Computed values

crystal	space group	system	method	remark	theoretical band gap [eV]
CsCl-type TcV(1 1 0) slab	-	8.5 Å thick film	HSE	-	0.0
Bi6Se4S2Te3	Cm	-	HSE06+D3	-	1.5
PtV2Si2	P4/mbm	-	PBEsol+DMFT	-	0.0
RhCs2F4Cl2(1 0 0) slab	I4/mmm	13.8 Å thick film	HSE	-	2.1
ordered Mg0.5Cd0.25Hg0.25Se(0 1 0) slab	Cm	4.3 Å thick film	HSE	-	3.1
Zn2Ni3La(1 1 0) slab	Cmcm	12.2 Å thick film	r²SCAN	-	0.0
InIr2Ti(1 1 0) slab	P4/mmm	4.2 Å thick film	HSE	-	0.0
PtPdSe3S	Cm	-	TPSS	doubtful: the gap is so narrow that the bands may be crossed or inverted	0.1